DFT results

r2SCAN+rVV10 predicts that LiLu2CuSe4 in Pm has a density of 6.70 g/cm³, an energy above competing phases of 38 meV/atom and a cohesive energy of 4.80 eV/atom.
r2SCAN gives TcSn16Zr6CeO48 in #12 a density of 6.49 g/cm³, an energy above competing phases of 114 meV/atom and a cohesive energy of 5.53 eV/atom.
r2SCAN+U predicts that MoLiO2 in #166 has a density of 5.51 g/cm³ and an energy above competing phases of -32 meV/atom.
r2SCAN gives Ba8Ta16PoO87P16 in #1 a density of 5.54 g/cm³, an energy above competing phases of 26 meV/atom and a cohesive energy of 6.41 eV/atom.
r2SCAN gives Co3VSi6 in #116 a density of 5.34 g/cm³, an energy above competing phases of 297 meV/atom, a cohesive energy of 4.84 eV/atom and a states at Fermi level of 0.27 per eV per atom.
r2SCAN gives ThSmGe2 in #38 a density of 8.72 g/cm³, an energy above competing phases of 79 meV/atom and a states at Fermi level of 0.49 per eV per atom.
r2SCAN predicts that Zn2Ni in #62 has a density of 8.55 g/cm³, a cohesive energy of 2.72 eV/atom and a states at Fermi level of 0.437 per eV per atom.
r2SCAN gives Na2Ca(CO3)2 in P-4 a density of 2.27 g/cm³, an energy above competing phases of 61 meV/atom and a cohesive energy of 5.39 eV/atom. In experiments on Na2Ca(CO3)2 (zemkorite), the density is 2.46 g/cm³ (natural, K-bearing).